Within r2SCAN on HSE06 geometries, Sb replacing Ga in gallium mononitride (charge +1, spin 1/2, about C3v symmetry, nucleus: Ga with 4 N at 1.92 to 1.97 Å, 3.88 Å from the atom with the most spin, mean of 6 alike) is found to have a quadrupole coupling eQVzz/h of ⁶⁹Ga of 12.8 MHz and a net spin on the atom (in its Voronoi cell) of 0.002 electrons.